Computed values

Compound & Space group & System & Method & Result \\
\hline
tetragonal CuPd₉Zr₂ & No. 123 & - & r2SCAN meta-GGA & D(E) averaged from about 0.4 eV below to about 0.4 eV above E_F 0.611 states/eV per atom \\
orthorhombic Pt₃Fe₅ & No. 65 & substitutional Cu impurity at the Pt site (Cu_Pt) (next to 8 Fe and 4 Pt), 1 of 12 replaced & DFT (PBEsol) & D(E) averaged from about 0.4 eV below to about 0.4 eV above E_F 0.983 states/eV per atom; spin polarization near the Fermi level -32.64 %; net spin magnetic moment per cell 57.89 Bohr magnetons; maximum site-projected spin moment 2.765 Bohr magnetons \\
Mg5ZrTa3 & Imm2 & - & SG4 & D(E) averaged from about 0.4 eV below to about 0.4 eV above E_F 0.593 states/eV per atom; energy relative to the composition-weighted average of Mg₅Zr₄ and Mg₅Ta₄ in their I4/mmm forms 4.023 meV atom⁻¹ \\
D0c AlPt₃ & - & substitutional Mg impurity at the Al site (Mg_Al), 1 of 8 replaced & HSE12s & D(E) averaged from about 0.4 eV below to about 0.4 eV above E_F 0.438 states/eV per atom \\